DFT results

## amorphous gallium zinc oxide with an atomic Ga:Zn ratio of 2:1, Ga atom (bonded to 4 O at 1.81 to 1.90 Å) (the lower in coupling of 2 such), non-defective cell, melt-quench realization 8
HSE06 on r2SCAN geometries results
remark: such values missed their lab check; a learned potential made the glass
⁷¹Ga quadrupole coupling C_Q (eQV_zz/h): -9.6 MHz

## amorphous Ga-Zn oxide (Ga:Zn = 5:1), Ga atom (bonded to 4 O; 3.36 Å from the defect) at interstitial H (charge +1; as a hydroxyl; nearest metals Ga at 2.4 Å, Ga at 2.4 Å, Ga at 2.5 Å, Ga at 2.9 Å and Zn at 3.1 Å)
LAK on r2SCAN geometries results
remark: such values missed their lab check; a learned potential made the glass
⁷¹Ga quadrupole coupling C_Q (eQV_zz/h): 26.5 MHz

## amorphous indium gallium oxide with an atomic In:Ga ratio of 1:2, Ga atom (bonded to 4 O at 1.82 to 1.87 Å), non-defective cell, melt-quench realization 7
r2SCAN meta-GGA results
remark: such values missed their lab check; a learned potential made the glass
⁷¹Ga quadrupole coupling C_Q (eQV_zz/h): 17.5 MHz
quadrupole asymmetry parameter η: 0.57

## amorphous Ga-Zn oxide (Ga:Zn = 1:1), Ga atom (bonded to 5 O at 1.85 to 1.99 Å), defect-free, quenched sample 8
HSE06 on r2SCAN geometries results
remark: such values missed their lab check; a learned potential made the glass
⁷¹Ga quadrupole coupling C_Q (eQV_zz/h): 14.5 MHz

## amorphous In-Ga-Zn oxide (In:Ga:Zn = 1:4:1), Ga atom (bonded to 4 O; 3.04 Å from the defect) at interstitial H (charge -1; as a hydroxyl; nearest metals Ga at 2.4 Å, Ga at 2.5 Å, Ga at 2.6 Å, Ga at 3.0 Å and In at 3.1 Å)
LAK on r2SCAN geometries results
remark: such values missed their lab check; a learned potential made the glass; metals trap two of the electrons, and in HSE06 such forms are almost never as stable as charge +1
⁷¹Ga quadrupole coupling C_Q (eQV_zz/h): -32.0 MHz

## amorphous phase of In-Ga-Zn-O with 2:3:1 cation stoichiometry, Ga atom (bonded to 4 O at 1.81 to 1.87 Å) (the 3rd highest in coupling of 3 such), non-defective cell, melt-quench realization 7
HSE06 on r2SCAN geometries results
remark: such values missed their lab check; a learned potential made the glass; the sign means little, as η is near 1
⁷¹Ga quadrupole coupling C_Q (eQV_zz/h): -11.3 MHz

## glassy Ga2O3, Ga atom (bonded to 4 O; 3.09 Å from the defect) at interstitial H (charge +1; as a hydroxyl; nearest metals Ga at 2.5 Å, Ga at 2.5 Å, Ga at 2.6 Å, Ga at 2.8 Å and Ga at 2.8 Å)
HSE06 on r2SCAN geometries results
remark: such values missed their lab check; a learned potential made the glass
⁷¹Ga quadrupole coupling C_Q (eQV_zz/h): 6.7 MHz

## amorphous indium gallium oxide with an atomic In:Ga ratio of 1:5, Ga atom (bonded to 5 O; 2.83 Å from the defect) at an O vacancy (charge +2; the missing O was bonded to 1 In and 2 Ga; nearest metals Ga at 2.2 Å, Ga at 2.4 Å, Ga at 2.8 Å, Ga at 2.8 Å and In at 2.9 Å)
LAK on r2SCAN geometries results
remark: such values missed their lab check; a learned potential made the glass
⁷¹Ga quadrupole coupling C_Q (eQV_zz/h): 12.0 MHz